* amorphous In-Ga-Zn oxide (In:Ga:Zn = 10:1:1), In atom (neighbours O at 2.00, 2.10, 2.12 and 2.21 Å; H at 1.96 Å; nearest metal In at 3.05 Å; 1.96 Å from the defect) at an O vacancy holding one H (charge +1; as H on metal; the missing O was bonded to 4 In; nearest metals In at 2.2 Å, In at 2.2 Å, In at 2.3 Å, In at 2.3 Å and In at 3.4 Å): HSE06 ΔSCF on r2SCAN geometries (remark: not checked against measurements; a learned potential made the glass; without the cell's charged background, about 0.2 eV higher per unit of positive charge) ΔEB(In 3d) with respect to the pristine-film In average 0.22 eV
* amorphous InGaZnO4, In atom (with a share of the trapped electrons; neighbours O at 2.09, 2.21, 2.28 and 2.36 Å; nearest metal Zn at 2.52 Å; 2.92 Å from the defect) at interstitial H (charge -1; as a hydroxyl; nearest metals Zn at 2.6 Å, Ga at 2.7 Å, In at 2.7 Å, Zn at 2.8 Å and Ga at 2.8 Å): LAK ΔSCF on r2SCAN geometries (remark: not checked against measurements; a learned potential made the glass; metals trap two of the electrons, and in HSE06 such forms are almost never as stable as charge +1; without the cell's charged background, about 0.2 eV higher per unit of positive charge) ΔEB(In 3d) with respect to the pristine-film In average -0.27 eV
* In₂O₃ with an amorphous structure, In atom (with a share of the trapped electrons; neighbours O at 2.05, 2.07 and 2.29 Å; nearest metal In at 2.87 Å; 1.62 Å from the defect) at an O vacancy (charge 0; the missing O was bonded to 4 In; nearest metals In at 1.6 Å, In at 1.8 Å, In at 2.2 Å, In at 2.5 Å and In at 3.6 Å): HSE06 ΔSCF on r2SCAN geometries (remark: not checked against measurements; a learned potential made the glass) ΔEB(In 3d) with respect to the pristine-film In average -0.43 eV
* amorphous In-Ga-Zn oxide (In:Ga:Zn = 2:2:1), In atom (neighbours O at 2.13, 2.14, 2.16, 2.22 and 2.25 Å; H at 1.87 Å; nearest metal Ga at 3.07 Å; 1.87 Å from the defect) at interstitial H (charge -1; as H on metal; nearest metals In at 1.9 Å, In at 2.0 Å, In at 2.8 Å, In at 3.1 Å and In at 3.4 Å): r2SCAN ΔSCF (remark: not checked against measurements; a learned potential made the glass; usually not the lowest form at this charge; without the cell's charged background, about 0.2 eV higher per unit of positive charge) ΔEB(In 3d) with respect to the pristine-film In average -0.57 eV